- In$_{3}$AsSb$_{2}$(010) surface (space group Imm2, No. 44), 20.3 Å thick: r²SCAN electron affinity 4.39 eV
- WSeS, 2D sheet: GGA-PBE (remark: doubtful) electron affinity 3.36 eV
- ordered Si$_{0.5}$Ge$_{0.5}$(11$\bar{2}$0) surface (space group P3m1, No. 156), H-passivated thin film, t = 4.0 Å: rev-vdW-DF2 electron affinity 3.00 eV
- ilmenite CdSnO3 (space group R-3), (0001) surface, 5.0 Å film: GGA-PBEsol electron affinity 4.14 eV
- monoclinic GaAlO3 (space group C2/m), (100) surface, 11.8 Å film: HSE06@PBE electron affinity 3.44 eV
- ordered In$_{0.2}$Ga$_{0.6}$Al$_{0.2}$P(11$\bar{2}$0) surface (space group R3m, No. 160), 3.9 Å thick: r²SCAN electron affinity 3.63 eV
- Ge2Sn (space group P-3m1), (11-20) surface, 8.4 Å film, hydrogen-capped: r²SCAN electron affinity 3.58 eV
- ordered Cs$_{0.5}$Rb$_{0.5}$AuSe(010) surface (space group Amm2, No. 38), 14.3 Å thick: GGA-PBE electron affinity 2.49 eV
- Li2Sr2CTe (space group Pmn21), (100) surface, 6.2 Å film: GGA-PBEsol electron affinity 2.90 eV
- ordered Mg$_{0.5}$Cd$_{0.5}$Te(11$\bar{2}$0) surface (space group R3m, No. 160), 13.9 Å thick: PBE+D3 electron affinity 3.88 eV
- wurtzite ZnTe(11$\bar{2}$0) surface (space group P6$_{3}$mc, No. 186), 10.7 Å thick: HSE06@PBE electron affinity 2.94 eV [experiment: ZnTe (F-43m): electron affinity 3.5 eV (300 K)]
- wurtzite SiC(10$\bar{1}$0) surface, H-passivated thin film, t = 5.3 Å: DFT-LDA electron affinity 1.95 eV